Calculated properties

compound & space group & case & method & remark & result \\
\hline
monoclinic (P21/c) ZrO2 with N on 3.12% of the anion sites and compensating vacancies on 1.56% of the O sites & - & clamped to the polar phase's (111) plane at 0% biaxial strain, in its own lowest orientation, Zr32O61N2 cell & r²SCAN+rVV10 & the monoclinic phase is strongly distorted & crystallographic density 5.722 g/cm^3; effective frequency of the polar phonons 287 cm^-1 \\
Li/V co-substituted wurtzite AlN with cation-site fractions of 4.17% Li and 4.17% V & - & stress-free, one quasi-random Al44Li2V2N48 cell & r²SCAN+rVV10 & - & crystallographic density 3.274 g/cm^3; effective polar phonon wavenumber perpendicular to c 647 cm^-1; effective polar phonon frequency (∥ c) 578 cm^-1 \\
cubic aluminum & Fm$\bar{3}$m, No. 225 & randomly distributed P_Al substitutional defects, 12.0 per 100 lattice sites & PBEsol & - & volumetric mass density 2.82 g/cm^3; relative volume difference from the pristine crystal with the same number of sites (uncertain by 0.5 percentage points or more) -0.3 % \\
charge-compensated Be-doped tetragonal ZrO$_{2}$ (P42/nmc) with Be on 3.12% of cation sites and vacancies on 1.56% of O sites & - & clamped to the polar phase's (001) plane at -2% biaxial strain, in its own lowest orientation, one quasi-random Zr31BeO63 cell & r²SCAN+rVV10 & - & crystallographic density 6.076 g/cm^3; effective frequency of the polar phonons 239 cm^-1 \\
tetragonal (P42/nmc) HfO2 with Y on 12.5% of the cation sites and compensating vacancies on 3.12% of the O sites, with the dopants clustered on neighbouring sites & - & stress-free, Hf28Y4O62 cell & r²SCAN+rVV10 & - & crystallographic density 9.871 g/cm^3 \\
cubic nickel monoaluminide & Pm$\bar{3}$m, No. 221 & randomly distributed Ni vacancies, 6.1 per 100 lattice sites, or 12% of the Ni sites & PBEsol & - & volumetric mass density 5.65 g/cm^3; relative volume difference from the pristine crystal with the same number of sites (uncertain by 0.5 percentage points or more) -1.2 % \\
tetragonal (P42/nmc) Hf$_{0.5}$Zr$_{0.5}$O$_{2}$ doped with Mg on 3.12% of the cation sites, with compensating vacancies on 1.56% and uncompensated vacancies on 3.12% of the O sites & - & stress-free, one quasi-random Zr16Hf15MgO61 cell & r²SCAN+rVV10 & the tetragonal cell is distorted, and is tetragonal only on average & crystallographic density 8.034 g/cm^3 \\
cubic iridium & Fm$\bar{3}$m, No. 225 & B atoms randomly occupying interstitial sites, 5.8 per 100 lattice sites & PBEsol & - & volumetric mass density 21.9 g/cm^3; relative volume difference from the pristine crystal with the same number of sites (uncertain by 0.5 percentage points or more) 3.5 % \\
polar o-ZrO$_{2}$ with 6.25% of the cations replaced by Gd and 1.56% of the O sites left vacant as compensation & - & (001) film at +1% biaxial strain, one quasi-random Zr30Gd2O63 cell & r²SCAN+rVV10 & - & crystallographic density 6.041 g/cm^3; effective frequency of the polar phonons 282 cm^-1 \\
charge-compensated Mg-doped tetragonal Hf$_{0.5}$Zr$_{0.5}$O$_{2}$ (P42/nmc) with Mg on 6.25% of cation sites and vacancies on 3.12% of O sites & - & clamped to the polar phase's (001) plane at 0% biaxial strain, in its own lowest orientation, one quasi-random Hf15Zr15Mg2O62 cell & r²SCAN+rVV10 & the tetragonal cell is distorted, and is tetragonal only on average & crystallographic density 7.923 g/cm^3; effective frequency of the polar phonons 238 cm^-1 \\
tetragonal P42/nmc ZrO$_{2}$ with Si and Ti substituting 6.25% and 6.25% of the cations, respectively & - & stress-free, one quasi-random Zr28Si2Ti2O64 cell & r²SCAN+rVV10 & the tetragonal cell is distorted, and is tetragonal only on average & crystallographic density 5.817 g/cm^3 \\
solid Hf(C12H14NO)2(NMe2)2 (C12H14NO has SMILES CC([O-])=CC(C)=Nc1ccc(C)cc1) & - & molecular crystal, space group P21/c, 4 formula units per primitive cell & rev-vdW-DF2 & - & dens. 1.580 g/cm^3; length of the crystallographic unique axis 8.916 Å \\
orthorhombic Al$_{6}$Re & Cmcm, No. 63 & randomly distributed Re vacancies, 6.1 per 100 lattice sites, or 43% of the Re sites & PBEsol & the perfect host distorts too & volumetric mass density 4.07 g/cm^3; relative volume difference from the pristine crystal with the same number of sites (uncertain by 0.5 percentage points or more) -2.5 % \\
P21/c-phase ZrO$_{2}$ with an uncompensated oxygen-vacancy concentration of 1.56% of oxygen sites & - & stress-free, Zr32O63 cell & r²SCAN+rVV10 & - & crystallographic density 5.831 g/cm^3; effective frequency of the polar phonons 352 cm^-1 \\
charge-compensated Ca-doped tetragonal ZrO$_{2}$ (P42/nmc) with Ca on 3.12% of cation sites and vacancies on 1.56% of O sites & - & clamped to the polar phase's (001) plane at +1% biaxial strain, in its own lowest orientation, one quasi-random Zr31CaO63 cell & r²SCAN+rVV10 & - & crystallographic density 5.832 g/cm^3; effective frequency of the polar phonons 176 cm^-1 \\
polar o-Hf$_{0.25}$Zr$_{0.75}$O$_{2}$ with 6.25% of the cations replaced by Ba and 3.12% of the O sites left vacant as compensation & - & stress-free, one quasi-random Zr23Hf7Ba2O62 cell & r²SCAN+rVV10 & - & crystallographic density 6.969 g/cm^3; effective frequency of the polar phonons 294 cm^-1 \\
Sc-substituted wurtzite AlN (8.33% cation-site substitution) & - & (0001) film at +1% biaxial strain, one quasi-random Al44Sc4N48 cell & r²SCAN+rVV10 & - & crystallographic density 3.269 g/cm^3; effective polar phonon wavenumber perpendicular to c 646 cm^-1; effective polar phonon frequency (∥ c) 572 cm^-1 \\
Hf$_{0.5}$Zr$_{0.5}$O$_{2}$ (T phase, P42/nmc symmetry) & - & clamped to the polar phase's (001) plane at -1% biaxial strain, in its own lowest orientation, one quasi-random Hf16Zr16O64 cell & r²SCAN+rVV10 & - & crystallographic density 8.406 g/cm^3; effective frequency of the polar phonons 196 cm^-1 \\
trigonal ditantalum nitride & P$\bar{3}$m1, No. 164 & randomly distributed Si_Ta substitutional defects, 6.1 per 100 lattice sites, or 9% of the Ta sites & PBEsol & many defects may have changed form on relaxing; a cell changed shape, which a film might not allow & volumetric mass density 14.7 g/cm^3; relative volume difference from the pristine crystal with the same number of sites (uncertain by 0.5 percentage points or more) -0.6 % \\
cubic titanium nitride & Fm$\bar{3}$m, No. 225 & randomly distributed Al_Ti substitutional defects, 5.8 per 100 lattice sites, or 12% of the Ti sites & PBEsol & - & volumetric mass density 5.34 g/cm^3; relative volume difference from the pristine crystal with the same number of sites (uncertain by 0.5 percentage points or more) -1.0 % \\
P42/nmc Hf$_{0.25}$Zr$_{0.75}$O$_{2}$ containing 3.12% uncompensated V_O per O site & - & stress-free, one quasi-random Zr24Hf8O62 cell & r²SCAN+rVV10 & - & crystallographic density 7.185 g/cm^3; effective frequency of the polar phonons 198 cm^-1 \\
polar o-Hf$_{0.5}$Zr$_{0.5}$O$_{2}$ with 6.25% of the cations replaced by Gd and 1.56% of the O sites left vacant as compensation & - & (111) film at -1% biaxial strain, one quasi-random Hf15Zr15Gd2O63 cell & r²SCAN+rVV10 & - & crystallographic density 8.293 g/cm^3; effective frequency of the polar phonons 308 cm^-1 \\
polar o-HfO$_{2}$ with 3.12% of the cations replaced by Ca and 1.56% of the O sites left vacant as compensation & - & (111) film at +1% biaxial strain, one quasi-random Hf31CaO63 cell & r²SCAN+rVV10 & - & crystallographic density 10.144 g/cm^3; effective frequency of the polar phonons 298 cm^-1 \\
Mg/Ti co-substituted wurtzite AlN with cation-site fractions of 16.7% Mg and 16.7% Ti & - & (0001) film at -1% biaxial strain, one quasi-random Al32Mg8Ti8N48 cell & r²SCAN+rVV10 & - & crystallographic density 3.361 g/cm^3; effective polar phonon wavenumber perpendicular to c 639 cm^-1; effective polar phonon frequency (∥ c) 566 cm^-1 \\